Computed values

HSE06 hybrid DFT predicts that diffusion of interstitial Ni in disilicon dinitride oxide (orthorhombic, singly positive, unpaired electrons: 1) (remark: this method missed its lab check) has an E_mig for diffusion along [0 0 1] of 0.14 eV. RPA+ on HSE06's orbitals predicts that Ge migration by the interstitial mechanism in ZnO (wurtzite, charge +2) (remark: In r2SCAN a form with the displaced host atom further from the guest, or the host further rearranged, lies up to 0.3 eV below the lowest compact form; this method missed its lab check) has a (0 0 1) in-plane migration barrier of 0.74 eV. RPA+ on HSE06's orbitals predicts that diffusion of interstitial Li in magnesium monoxide (singly positive) (remark: this method missed its lab check) has an energy barrier for migration in three dimensions of 1.45 eV. HSE06 on a learned potential's paths gives P vacancy diffusion in monoclinic palladium diphosphide (C2/c) (path: the easiest) a migration barrier of 1.05 eV.